Calculations on Al4P6S18 (C2, No. 5) with HSE yield a theoretical band gap energy Eg of the free-standing monolayer of 3.33 eV.
With r²SCAN, we obtain for neutral V(Y) in Y4AsSe3 (Pm-3m, No. 221) (site 1a at 0 0 0, Y-rich) a formation energy E_f of 0.6 eV.
Calculations on Mn(Al) in aluminium antimonide (F-43m, No. 216) (in the growth that favours it most) with r2SCAN+rVV10 with HSE06 band edges yield a formation energy at the VBM for charge state -1 of 1.34 eV and a formation energy at the VBM for charge state -2 of 3.72 eV.
With r²SCAN, we obtain for a hole trapped by its own lattice distortion in calcium dihydrogen pyrophosphate (C2/c, No. 15) an E_trap of 1.43 eV, an energy level above the valence band maximum of 3.19 eV, an energy cost of the lattice distortion of 1.76 eV and a hopping barrier of 0.64 eV.
Calculations on platinum dissolved at low concentration in Cu3Au-type Mn3Ge with r²SCAN (remark: it replaces Ge) yield an E_sol at the solubility limit of 0.59 eV, a volume change ΔV of 9.5 Å³ per solute atom and a magnetic moment m of the solute of 0.2 μB.
With r2SCAN+rVV10 with HSE06 band edges, we obtain for Te(Sb) in Sb4Se3S3 (Pmc2_1, No. 26) (site 2b at 0.5 0.21 0.62) a charge-state transition level (+/−) referenced to the VBM of 1.06 eV and a charge-state transition level (+/−) under the CBM of 0.44 eV.
With r²SCAN, we obtain for the (110) face of rock-salt holmium monosulfide (terminated by HoS over HoS) an E_vac − EF of 2.8 eV.
Calculations on the random-alloy phase of (CoxNi1−x)2MnGa (x = 0.75) (Fm-3m, No. 225) with r²SCAN yield a V/N of 12 Å^3/atom.
Calculations on vacancy-mediated fluorine diffusion on the nitrogen sublattice in wurtzite gallium mononitride (3+ charge state) with r²SCAN (remark: The guest and the vacancy have formal charges of one sign, so they may repel, and be kept together only by the definition; this method missed its lab check) yield a diffusion barrier in the (0 0 1) plane of 3.35 eV.
With r²SCAN, we obtain for the random-alloy phase of Ti3Si0.5As0.5 (P4_2/n, No. 86) a heat of formation of -0.6 eV atom⁻¹.
With HSE, we obtain for the (10-14) surface of Ba2Re6S11 (R-3c) (ending in S over S, Re and S, from the bulk band edges) an ionization energy of 4.8 eV.
Calculations on Sn(Bi) in Bi2SrO4 (C2/m, No. 12) (site 4i at 0.42 0 0.73) with DD-RSH-CAM yield a charge-state transition level (+/−) referenced to the VBM of 2.72 eV and a charge-state transition level (+/−) under the CBM of 2.09 eV.
With r2SCAN with HSE06 band edges, we obtain for Li(Ca) in dicalcium hexaborate (P2_1/c, No. 14) (site 4e at 0.42 0.16 0.64) (remark: further charges may be stable) an unpaired electron number in the q = 0 state of 1 and an unpaired electron number in the q = -1 state of 0.00.
Calculations on neutral V(Nb) in RhNb (P4/mmm, No. 123) (Nb-rich) with r²SCAN yield a formation energy E_f of 2.1 eV.
With r2SCAN with HSE06 band edges, we obtain for V(O) in alpha-quartz-type gallium(III) arsenate (site 6c at 0.1 0.7 0.79) (remark: further charges may be stable) a charge-state transition level (2+/0) referenced to the VBM of 2.56 eV and a charge-state transition level (2+/0) under the CBM of 2.85 eV.
Calculations on the (111) face of α-aluminium (terminated by Al over Al) with r²SCAN yield an E_vac − EF of 4.1 eV. In the lab, the (111) surface of Al (Fm-3m) shows a work function of 4.3 eV (single crystal, (111) face).